Calculated properties

formula & space group & case & method & remark & result \\
\hline
reaction Ir(EtCp)(chd)* → Ir(cyclo[C(CHCH3)CHCHCHCH])(chd)* + H* on Ir(211) precovered with 7.7 CO per nm² & - & 1.82 nm² cell, chd: 1,3-cyclohexadiene & harmonic transition-state theory on rev-vdW-DF2 & this method missed its lab check on clean surfaces' barriers; an adsorbate's ring lies on the surface, and has nearly left its metal; the barrier may be far too high, as the path may not begin at the reactant's lowest pose; may be too fast, as any rise to the separated fragments isn't counted & log₁₀ of the forward rate constant k$_f$ (s⁻¹) at 200 °C -2.0; log₁₀ of the forward rate constant k$_f$ (s⁻¹) at 300 °C 0.6; log₁₀ of the forward rate constant k$_f$ (s⁻¹) at 400 °C 2.3 \\
elementary step Co(Me-amd)(ads) + O(ads) → Co(ads) + CH$_3$NC(CH$_3$)(O)NCH$_3$(ads) on Co(0001) & - & Me-amd: N,N'-dimethylacetamidinate & r2SCAN+rVV10//rev-vdW-DF2 & this method puts whole depositions too far uphill & reaction energy at infinite separation of the adsorbed species 1.38 eV \\
zinc blende gallium monoarsenide & - & Na dopant on a Ga site (NaGa), charge -1, spin 1/2, about C3v symmetry, nucleus: As with 3 Ga at 2.40 to 2.41 Å and 1 Na at 2.65 Å, 4.55 Å from the atom with the most spin, mean of 3 alike & HSE & - & eQV_zz/h at the ⁷⁵As nucleus -121 MHz; η 0.04; Voronoi spin population of the atom 0.015 electrons; net p-electron spin within the atom's projector augmented-wave sphere 0.009 electrons \\
orthorhombic Hf$_{0.5}$Zr$_{0.5}$O$_2$ sandwiched between W(001) electrodes & - & O atom (bonded to 2 Hf at 2.11 to 2.26 Å and 2 Zr at 2.20 to 2.32 Å; 2.7 Å from the defect's centre; 3.8 Å into the orthorhombic Hf0.5Zr0.5O2 from the electrode's outer plane that the polarization points towards) at an O vacancy (4.1 Å into the orthorhombic Hf0.5Zr0.5O2 from the electrode's outer plane that the polarization points towards) in a stack & LAK ΔSCF on r2SCAN geometries & atoms' shifts narrowly missed their lab check; one small model of the interface; the shift's zero is unsure by a few tenths of an eV & oxygen 1s binding-energy shift relative to the mean line of defect-free orthorhombic Hf$_{0.5}$Zr$_{0.5}$O$_2$ atoms 3 to 5.5 Å from the metal 0.04 eV \\
tetragonal GaAlSb$_2$ & P$\bar{4}$m2 & Li dopant on a Ga site (LiGa), ordered alloy & r2SCAN+rVV10 with HSE06 band edges + a hydrogenic model with r2SCAN's band mass & spin-orbit coupling matters here, and is left out & transition level ε(−1/0) measured from the VBM 0.02 eV; transition level ε(−1/0) measured down from the CBM 1.07 eV; transition level ε(−2/−1) measured from the VBM 0.09 eV; transition level ε(−2/−1) measured down from the CBM 1.01 eV \\
bare monoclinic HfO2(-111) & - & C atom (bonded to N and 2 C; one of 2 alike) of intact adsorbed benzotriazole, coverage 0.76 per nm² & r2SCAN ΔSCF on r2SCAN+rVV10 geometries & not checked against measurements; at best metastable, as a reacted form is lower & core-level C 1s binding-energy shift (relative to C bonded to N and 2 C in gaseous benzotriazole, a mean over 2 such atoms) 0.47 eV; initial-state part of the C 1s shift (relative to C bonded to N and 2 C in gaseous benzotriazole, a mean over 2 such atoms) 1.67 eV; final-state (screening) part of the C 1s shift (relative to C bonded to N and 2 C in gaseous benzotriazole, a mean over 2 such atoms) -1.20 eV \\
a single Al adatom on Ti(0001) under 3% of biaxial tension & - & - & transition-state theory on RPBE with PBEsol's prefactor & not checked against measurements; only a scale, as the barrier is under 3 kT & adatom hop rate per path along the easy diffusion direction at 250 °C 3.8e+11 s⁻¹; adatom hop rate per path along the easy diffusion direction at 400 °C 6.6e+11 s⁻¹ \\
corundum (aluminum(III) oxide) & - & Zn dopant on an Al site complexed with a F dopant on an O site (ZnAl–FO), most favourable atomic arrangement for each defect charge & HSE & the supercell may bias an open shell's anisotropy; not checked against measurements & defect level E(+1/0) − E$_v$, hydrostatic strain with ΔV/V₀ = -1.5% 0.532 eV; defect level E(+1/0) − E$_v$, hydrostatic strain with ΔV/V₀ = +1.5% 0.585 eV; (+1/0) charge transition level above the VBM at +2% biaxial strain in the (001) plane 0.477 eV; ε(+1/0) − E$_{VBM}$ for the lowest-energy orientation under [100] uniaxial stress at -1% strain 0.546 eV; ε(+1/0) − E$_{VBM}$ for the lowest-energy orientation under [100] uniaxial stress at +1% strain 0.547 eV \\
unsupported 6-cation-layer Hf$_{0.5}$Zr$_{0.5}$O$_2$ (010) slab cleaved from the monoclinic P21/c phase & - & alternating Hf/Zr layers, 1 × (3 O → 2 N) substitution per face per 27 Å² cell & HSE06 on r2SCAN+rVV10 geometries & not checked against measurements; the k-mesh can miss a band edge & ionization energy of the surface with the higher vacuum level 6.08 eV; electron affinity (E$_{vac}$ − E$_C$), higher-E$_{vac}$ face 2.59 eV; theoretical bandgap energy (counting any surface states) 3.49 eV \\
polar orthorhombic (Pca21) HfO$_2$ with Er on 6.25% of the cation sites and compensating vacancies on 1.56% of the O sites & - & +2% biaxial strain relative to the polar phase's (001) plane, lowest-energy orientation for this phase, one Hf$_{30}$Er$_2$O$_{63}$ SQS cell & r²SCAN & not checked against measurements & shortest pseudocubic lattice parameter 4.993 Å; median of the three pseudocubic lattice parameters 5.145 Å; maximum pseudocubic lattice parameter 5.365 Å \\
cubic carborundum & F$\bar{4}$3m & substitutional F on the C site at the C-core 90° Shockley partial, Burgers vector 1/6⟨112⟩, line along ⟨110⟩, glide plane (111), core structure: glide set, with the double-period reconstruction, one defect per 12.3 Å of line & r²SCAN & not checked against measurements; an electronic state is unsure & charge transition level ε(+3/+2) in the bulk, relative to the VBM 0.66 eV; charge transition level ε(+2/+1) in the bulk, relative to the VBM 0.87 eV \\
heavily doped InGaZnO$_4$ (R3m) in which 1.4×10²¹ tellurium atoms per cm³ replace 11.1% of the gallium atoms & - & crystal with separate Ga and Zn layers, neutral dopants in a periodic supercell, undoped r2SCAN lattice parameters, C$_s$ site symmetry, without SOC & r²SCAN & not checked against measurements; another form is close in energy, and other methods may prefer it & folding-corrected conduction band slope dE/dk relative to the undoped band's, at the energy one electron per dopant would fill up to 0.94; spectral weight retained by the unfolded CB at the energy that one electron per dopant would fill it to 75 %; contribution of tellurium orbitals to the conduction band at the hypothetical Fermi surface for one electron per dopant 5.7 %; pre-doping CB weight on the replaced atom at E$_F$ for 1 e⁻ per dopant 1.8 % \\
amorphous indium gallium zinc oxide with an atomic ratio of In:Ga:Zn = 2:3:1 & - & Ga atom (bonded to 4 O; 3.95 Å from the defect) at an O vacancy (charge +2; the missing O was bonded to 2 Ga and 1 Zn; nearest metals Ga at 2.0 Å, Zn at 2.1 Å, Zn at 2.7 Å, Ga at 3.2 Å and Ga at 3.2 Å) & r²SCAN & such values missed their lab check; a learned potential made the glass; includes a lasting rearrangement of the glass & ⁷¹Ga C_Q -17.0 MHz; quadrupole asymmetry parameter η 0.53 \\
clean AlN(10$\bar{1}$0) slab & - & C atom (in C4H10AlO; bonded to H, O and 2 C) of reacted AlMe2(OiPr) (split into C4H10AlO (on Al and N) and CH3 (on Al)), surface coverage 0.59 nm⁻² & r2SCAN+rVV10 & other products may be lower & d_C-H 1.09 Å; d_C-O 1.47 Å; smallest bonded C–C distance 1.51 Å; largest bond length d(C–C) 1.52 Å; height along the surface normal, measured from the adsorbate-free slab's topmost heavy atom 2.9 Å \\
zinc blende cadmium(II) telluride & - & Sb dopant on a Cd site (SbCd), total spin moment of 1 μB in the +2 charge state and 0 μB in the +1 charge state & DD-r2SCAN & such barriers missed their lab check, and real ones can be far lower & classical electron-capture energy barrier from the crossing of the configuration-coordinate curves, initial charge +2 1.54 eV; Marcus-theory energy barrier to electron capture, initial charge +2 2.11 eV; classical hole-capture energy barrier from the crossing of the configuration-coordinate curves, initial charge +1 0.00 eV; nonradiative hole capture barrier in the Marcus approximation, charge state +1 before capture 0.00 eV \\
bare Pd(111) substrate & - & ordered monolayer of the thiol C6H6S (R-SH → RS* + ½ H2, R = phenyl) & rev-vdW-DF2 & this kind of calculation missed its lab check; r2SCAN+rVV10's magnetism here may be an artefact & coverage Γ of lowest E per molecule (tested at 3.81, 4.36 and 5.09) 3.81 molecules/nm² \\